Formula	System	Theory	Magnetization M [μB per atom]
XA-type Mn2CoGa(110)	6.0 Å film	HISS	2.3